Simulation summary

| Crystal | Symmetry | System | Functional | Result |
|---|---|---|---|---|
| Hf2N (dihafnium nitride) | Pnnm, orthorhombic | (010) surface plane, thickness t = 10.9 Å | optB88-vdW | N(E) within ~0.2 eV of EF 0.714 states/eV per atom |
| NbIrIn | P-62m, hexagonal | (10-10) surface plane, thickness t = 6.7 Å | DFT-HSE06 | calculated band gap 0.0 eV |